Simulation summary

magnesium silicofluoride (MgSiF6) in R-3, temperature: 300
functional: r²SCAN
max. principal κ_L (300 K, BTE, r2SCAN): 9.39 W/m-K
isotopically pure average lattice thermal conductivity at 300 K (r2SCAN, BTE): 7.87 W/m-K
four-phonon contribution to the total scattering rate of heat-carrying phonons at 300 K (BTE, r2SCAN): 28.2 %
phonon MFP at 50% of cumulative κ_L at 300 K from the Boltzmann transport equation with r2SCAN: 28.9 nm
κ_lat along the a axis at 300 K from the phonon Boltzmann equation in r2SCAN: 7.03 W/m-K
r2SCAN lattice thermal conductivity κ_L in the b direction at 300 K from the phonon Boltzmann equation: 7.03 W/m-K